Q: What does OFR2 give for rhombohedral MoMnInScO<sub>6</sub> (#146) (remark: doubtful: it includes the strain energy of another functional's geometry)?
A: The alloy formation enthalpy from the R3 parent compounds Sc<sub>2</sub>MnMoO<sub>6</sub> and In<sub>2</sub>MnMoO<sub>6</sub> is -10.17 meV/atom.

Task: estimate the PBEsol result for a neutral Ga-on-Fe antisite in tetragonal GaNiFe<sub>2</sub> (#123) (32-site supercell).
Answer: DOS near E<sub>F</sub> (about ±0.4 eV) 0.747 states/eV per atom, spin polarisation of the electronic states near the Fermi level -43.82 %, total spin moment m<sub>s</sub> of the cell 35 μB and highest spin moment of any atom 2.365 μB

Q: What does PBEsol give for CaLaNi4Ge2 (P-6m2)?
A: The DOS near E<sub>F</sub> (about ±0.4 eV) is 0.639 states/eV per atom.

Q: What does optPBE-vdW give for orthorhombic ScYS<sub>3</sub> (#63)?
A: The E<sub>f</sub> is -2.22 eV atom⁻¹.

Task: estimate the PBEsol result for monoclinic Pb<sub>5</sub>CdS<sub>6</sub> (#12).
Answer: calculated E<sub>g</sub> 0.66 eV

Q: What does PET-OMAD-S (machine-learned potential) give for monoclinic Si<sub>5</sub>Ge<sub>3</sub>C<sub>2</sub> (#8)?
A: The cell volume per atom is 16.3 A^3/atom.

Q: What does HSE06 give for monoclinic Hg<sub>2</sub>Ba<sub>4</sub>AsP<sub>3</sub> (#8)?
A: The calculated E<sub>g</sub> is 0.83 eV.

Task: estimate the LDA result for Pb on the Al site (site 3 of 3) in tetragonal Al<sub>2</sub>InAg<sub>3</sub>Se<sub>6</sub> (#82) (site fraction 1/4) (remark: doubtful: it includes the strain energy of another functional's geometry).
Answer: energy of substitution 2.14 eV

Task: estimate the v2-sregTM result for a (1 1 0)-oriented surface of orthorhombic Ag<sub>2</sub>MgTeSe<sub>4</sub> (#74) (slab thickness = 5.6 Å).
Answer: conduction band minimum below the vacuum level 4.50 eV

Task: estimate the LAK result for monoclinic Pb<sub>8</sub>Se<sub>3</sub>S<sub>5</sub> (#10) (remark: doubtful).
Answer: electron effective mass m* 0.21 mₑ

Q: What does PBEsol+DMFT give for a neutral Al monovacancy in tetragonal Al<sub>2</sub>Au<sub>4</sub>Mn (#139) (28-site supercell)?
A: The largest persistent d-electron local moment in the paramagnet is 3.533 μB and the highest instantaneous on-site magnetic moment of the d electrons is 3.670 μB.

Q: What does r²SCAN give for tetragonal VRb<sub>2</sub>F<sub>2</sub>Br<sub>4</sub> (#139)?
A: The highest spin moment of any atom is 0.984 μB.

Q: What does rVV10+SOC give for the (001) surface of UB2C (Pmma) (12.2 Å film) (remark: doubtful: it includes the strain energy of another functional's geometry)?
A: The surface energy σ is 3.20 J m-2.

Q: What does r²SCAN give for tetragonal InK<sub>2</sub>CsBr<sub>4</sub> (#139)?
A: The cell volume per atom is 39.9 A^3/atom.

Task: estimate the HSE06 result for a neutral Se vacancy (next to 4 Mg) in BaMg2MnSe4 (P21/m) (32-atom cell).
Answer: calculated maximum gap around the Fermi energy 2.056 eV, calculated HOMO-LUMO energy gap ΔE<sub>HL</sub> 0.000 eV, total spin moment m<sub>s</sub> of the cell 0.000 μB and highest spin moment of any atom 4.282 μB

Task: estimate the PET-OMat-S (machine-learned potential) result for a (1 1 0)-oriented surface of cubic MnK<sub>2</sub>H<sub>6</sub> (#225) (slab thickness = 11.4 Å).
Answer: surface energy σ 0.16 J m-2